Computed values

## PtGeF8 [C2/c, monoclinic], ISPIN = 1
r2SCAN+rVV10 results
ΔEf: -2.01 eV per atom

## W5Si3 [I4/mcm]
r²SCAN results
ΔEf: -0.16 eV per atom
measured: formation enthalpy -170 kJ/mol, or -0.22 eV/atom

## CaTiP2O6 [P-3m1]
r2SCAN+U results
ΔEf: -2.55 eV per atom

## KCuCl2F [P-1, triclinic]
r²SCAN results
ΔEf: -1.69 eV per atom